DFT (r2SCAN) gives Al$_{2}$PtOsLa$_{2}$ (011) (space group Pmc2$_{1}$, orthorhombic) a surface energy of 0.99 J/m².
DFT (r2SCAN) predicts that the (102) surface of BiCuBr4 (space group P4122) has a surface energy of 0.12 J/m².
DFT (r2SCAN) gives the (001) surface of Ti5Al11 (space group C2/m) a surface energy of 1.33 J/m².
DFT (r2SCAN) predicts that Mg$_{2}$PbO$_{4}$ (110) (space group P4$_{1}$22, tetragonal) has a surface energy of 1.17 J/m².
DFT (r2SCAN) predicts that the (101) surface of Zr4BN (space group P-4m2) has a surface energy of 2.04 J/m².
DFT (r2SCAN) predicts that the (11-23) surface of Sm2TaC2N (space group P-3m1) has a surface energy of 1.44 J/m².
DFT (r2SCAN) gives WTaCN (10$\bar{1}$1) (space group P3m1, trigonal) a surface energy of 3.14 J/m².
DFT (PBEsol) predicts that AlNi$_{4}$Ca (201) (space group Cmmm, orthorhombic) (no spin) has a surface energy of 1.82 J/m².
DFT (r2SCAN) gives Sc$_{5}$Ca$_{2}$O$_{9}$ (311) (space group C2/m, monoclinic) a surface energy of 1.35 J/m².
r²SCAN+rVV10 predicts that the (11-21) surface of Ba3HfSnSe4S3 (space group P63) has a surface energy of 0.60 J/m².
DFT (PBEsol) predicts that PbRh$_{2}$Lu (110) (space group Fm$\bar{3}$m, cubic) has a surface energy of 1.09 J/m².
DFT (r2SCAN) predicts that Hf$_{3}$CO$_{4}$ (001) (space group Pnma, orthorhombic) has a surface energy of 0.92 J/m².